Formula & Space group & Method & Remark & Result \\
\hline
Cu$_3$In$_2$CrO$_6$ (copper indium chromium oxide) & P6$_3$/mcm, No. 193 & r2SCAN+U & - & maximum on-site magnetic moment 2.49 μ_B; μ$_{0M}$ 0.00 T; energetic preference for ferromagnetism over the lowest-lying alternative ordering -3 meV per magnetic atom \\
CsTlNi2Mo3O12 & P213 & r2SCAN+U & the magnetic order is undecided & maximum on-site magnetic moment 1.72 μ_B; μ$_{0M}$ 0.00 T; energetic preference for ferromagnetism over the lowest-lying alternative ordering -1.9 meV per magnetic atom \\
Li2CrO3 & C2/m & r2SCAN+U & - & maximum on-site magnetic moment 1.67 μ_B; μ$_{0M}$ 0.00 T; energetic preference for ferromagnetism over the lowest-lying alternative ordering -7 meV per magnetic atom \\
C1 Er1 Fe2 Ge2 & P4/mmm, No. 123 & r²SCAN & 4f moments left out; the magnetic order is undecided & maximum on-site magnetic moment 2.08 μ_B; μ$_{0M}$ 0.00 T; modulus of the electron spin polarization P(E$_F$) 0.00 %; energetic preference for ferromagnetism over the lowest-lying alternative ordering -2 meV per magnetic atom \\